DFT results

[r2SCAN meta-GGA] Si_Pd in a-Pd80Si20, unweighted average over sites (remark: not checked against measurements; a learned potential made the glass; some hops differ from the host atom's; only 2 sites gave a value; sites were chosen for an easy hop of the host's atom): binding energy to a neighboring Pd vacancy (positive = attractive) = 0.47 eV